{"compound": "Sn substituting for Ni at the Σ3 (112)[1-10] symmetric tilt grain boundary in CsCl-type NiAl", "system": "2.49 solute atoms per nm²", "method": "DFT (r2SCAN)", "remark": "the solute changed the boundary's structure", "minimum Sn–Ni separation [Å]": 2.49, "minimum Sn–Al separation [Å]": 2.63, "Bader-analysis charge state of the tin solute (negative = electrons gained) [e]": -1.04, "segregation-induced normal expansion of the grain boundary, relative to the undecorated boundary [Å]": 0.24}